Within r²SCAN+SOC, Pb7Bi2 in P-31m (-0.8% biaxial strain in the (0001) plane) is found to have an average volume per atom of 31.4 Å³/atom.
SbSe2 in #12 (+3% (001) biaxial strain) was studied in r²SCAN+D3(BJ), where its average volume per atom equals 29.5 Å³/atom.
inverse perovskite Ti3InN (-0.8% axial strain in the [001] direction) was studied in SevenNet-l3i5+D3(BJ) (machine-learned potential), where its average volume per atom equals 14.3 Å³/atom.
AgIn5 in #65 was studied in PBEsol, where its average volume per atom equals 23.6 Å³/atom.
Co3Mn2Pd2Ni in P-4m2 was studied in PBEsol, where its average volume per atom equals 12.1 Å³/atom.
Within PET-OMat-S (machine-learned potential), Cu2Ni3Sn2 in #12 (+0.75% (001) biaxial strain) is found to have an average volume per atom of 16.2 Å³/atom.
Within LDA, CaHgGe in P63mc is found to have an average volume per atom of 21.8 Å³/atom.
YCu2Sn2 in #129 (+1% (001) biaxial strain) was studied in r²SCAN+D3(BJ)-ATM, where its average volume per atom equals 20.2 Å³/atom.